Compound & Case & Theory & Remark & Result \\
\hline
gaseous TaH2(C2H5)Cp2 & - & ωB97X-D3(BJ) & - & dipole moment 2.75 D \\
gaseous C4HF10Sb (SMILES FC(F)(F)[C](F)(F)[SbH][C](F)(F)C(F)(F)F) & from the crystal with space group P21/c, 4 formula units per primitive cell, an ordered model of a disordered crystal & rev-vdW-DF2 & - & dipole moment 2.41 D; lowest harmonic wavenumber 15 cm-1; mean Sb-C bond length 2.265 Å \\
gaseous CdI2 & from the crystal with space group P3m1, 13 formula units per primitive cell & rev-vdW-DF2 & - & dipole moment 0.00 D \\
gaseous CoHCl2I & - & ωB97X-D3(BJ) & spin-contaminated; a species has a lower, rearranged form & dipole moment 1.36 D \\
gaseous In2(hmds)4Cl2 & from the crystal with space group P-1, 2 formula units per primitive cell & rev-vdW-DF2 & - & dipole moment 0.47 D; mean In-Cl bond length 2.579 Å; mean In-N bond length 2.068 Å \\
gaseous Co(Si(OH)3)Cp & - & ωB97X-D3(BJ) & a ground state's spin is unsure & dipole moment 2.00 D \\
gaseous RuH(SH)(CO)3 & - & ωB97X-D3(BJ) & - & dipole moment 1.58 D \\
gaseous La(NHMe)3 & name: tris(methylamido)lanthanum & ωB97M-V without VV10//ωB97X-D3(BJ) & - & dipole moment 0.01 D \\
gaseous WCp2Cl2 & - & ωB97X-D3(BJ) & - & dipole moment 6.63 D \\
gaseous TaH2(NH2NH)Cp2 & - & ωB97X-D3(BJ) & - & dipole moment 3.73 D \\
gaseous Hf((CH3)3CNH)(N(CH3)2)3 & - & ωB97X-D3(BJ) & - & dipole moment 0.17 D \\